DFT results

orthorhombic MoSe₈TiW₂ in Pmm2, no. 25; rVV10 (remark: without LO-TO splitting); top zone-centre optical mode 309 cm^-1
B4 MgSe, +2% biaxial strain in the (0001) plane, other dimensions held; PBEsol (remark: without LO-TO splitting); top zone-centre optical mode 272 cm^-1
cubic Mo₂Ta in Fd3̄m, no. 227; SOGGA (remark: without LO-TO splitting); top zone-centre optical mode 378 cm^-1
cubic CuRuVZn in F4̄3m, no. 216; MACE-MPA-0 (machine-learned potential) (remark: without LO-TO splitting); top zone-centre optical mode 193 cm^-1
Al3InP3As in Pmm2; PBEsol (remark: without LO-TO splitting); top zone-centre optical mode 434 cm^-1
trigonal GeSi₅ in P3m1, no. 156; PET-OMAD-S (machine-learned potential) (remark: without LO-TO splitting); top zone-centre optical mode 495 cm^-1
CdI2-type GeI₂ in P3̄m1, no. 164, +1.5% biaxial strain in the (0001) plane, other dimensions held; LDA (remark: without LO-TO splitting); top zone-centre optical mode 174 cm^-1
trigonal S₅SeSn₂Zr in P3m1, no. 156; rVV10 (remark: without LO-TO splitting); top zone-centre optical mode 329 cm^-1
rhombohedral CuGe₂La in R3̄m, no. 166; PBEsol (remark: without LO-TO splitting); top zone-centre optical mode 204 cm^-1
CaRe2O8 in P-3m1; PET-OMat-S+D3(BJ) (machine-learned potential) (remark: without LO-TO splitting); top zone-centre optical mode 1006 cm^-1
Ti4RuPd in P4/mmm, -1% biaxial strain in the (001) plane; HSE06 (remark: without LO-TO splitting); top zone-centre optical mode 354 cm^-1
tetragonal Ac₂CdO₄ in I4/mmm, no. 139; N12 (remark: without LO-TO splitting); top zone-centre optical mode 655 cm^-1
rhombohedral AuBa₂FO₂ in R3̄m, no. 166; PET-OMAD-S (machine-learned potential) (remark: without LO-TO splitting); top zone-centre optical mode 580 cm^-1
tetragonal HfRuSi₂Ti in I4̄m2, no. 119, on the lattice of HfRuNiSi2; HISS (remark: without LO-TO splitting); top zone-centre optical mode 680 cm^-1
hexagonal C₂GePZr₄ in P6̄m2, no. 187; PET-OMAD-S (machine-learned potential) (remark: without LO-TO splitting); top zone-centre optical mode 546 cm^-1
monoclinic AcCs₂LaOS₃ in Pm, no. 6; PBEsol (remark: without LO-TO splitting); top zone-centre optical mode 352 cm^-1
tetragonal BaBr₃Cs in I4/mcm, no. 140; LDA (remark: without LO-TO splitting); top zone-centre optical mode 159 cm^-1
orthorhombic Ir₃Li₃Si₂SnTi₃ in Imm2, no. 44, +2.25% biaxial strain in the (100) plane, other dimensions held; HSE06 (remark: without LO-TO splitting); top zone-centre optical mode 477 cm^-1
monoclinic Ag₂CdGeSe₂Te₂ in C2, no. 5; PBEsol (remark: without LO-TO splitting); top zone-centre optical mode 248 cm^-1
NaYIn2Br6 in R3; r2SCAN (remark: without LO-TO splitting); top zone-centre optical mode 188 cm^-1
NaCa2SbO in P4/mmm; PBEsol (remark: without LO-TO splitting); top zone-centre optical mode 361 cm^-1
monoclinic S₃Zr in P2₁/m, no. 11; GFN1-xTB (tight binding) (remark: doubtful: it relaxed to a cell whose proportions differ from the given one's by over 8%; without LO-TO splitting); top zone-centre optical mode 478 cm^-1; vs lab value: highest zone-centre phonon 529 cm⁻¹ (298 K, Ag mode, Raman)
tetragonal As₅BGa₂In₂ in I4̄m2, no. 119, +4.5% uniaxial strain along [110], other dimensions held; PBEsol (remark: without LO-TO splitting); top zone-centre optical mode 489 cm^-1
tetragonal Ag₂LiPdZr₈ in I4/mmm, no. 139; PET-OMat-S (machine-learned potential) (remark: without LO-TO splitting); top zone-centre optical mode 380 cm^-1
trigonal Hg₃S₂Te₄Zn₃ in P3m1, no. 156; MACE-MPA-0 (machine-learned potential) (remark: without LO-TO splitting); top zone-centre optical mode 261 cm^-1
monoclinic LaSb₂Se₂Y₃ in Pm, no. 6, -1.5% biaxial strain in the (100) plane; PET-OMAD-S (machine-learned potential) (remark: without LO-TO splitting); top zone-centre optical mode 192 cm^-1
rhombohedral As₅B₂Ga₂In in R3m, no. 160, at 1.5 GPa; r2SCAN (remark: without LO-TO splitting); top zone-centre optical mode 632 cm^-1
tetragonal Au₂Sc₃Zn in P4/mmm, no. 123; PBEsol (remark: without LO-TO splitting); top zone-centre optical mode 235 cm^-1
rhombohedral S₂SnZn in R3m, no. 160; rev-vdW-DF2 (remark: without LO-TO splitting); top zone-centre optical mode 340 cm^-1
LaCu2Ga2 in I4/mmm; LDA (remark: without LO-TO splitting); top zone-centre optical mode 218 cm^-1
hexagonal N₂W in P6̄m2, no. 187, +1.2% biaxial strain in the (10-10) plane; PBEsol (remark: without LO-TO splitting); top zone-centre optical mode 1031 cm^-1
monoclinic O₂S₃Sb₂Sr₂ in C2/m, no. 12; MACE-MPA-0 (machine-learned potential) (remark: without LO-TO splitting); top zone-centre optical mode 612 cm^-1